{"formula": "surface reaction NH3_ads + F_ads → NH2_ads + HF_ads on Si-terminated NiSi2(111)", "xc": "harmonic transition-state theory on rev-vdW-DF2", "remark": "this method missed its lab check on barriers; a lower minimum than the products' lies just after the saddle; no saddle was found on the path", "log10 of the reverse rate coefficient in s⁻¹ per surface site at 300 °C, for unit coverages of the reacting species": 13.1}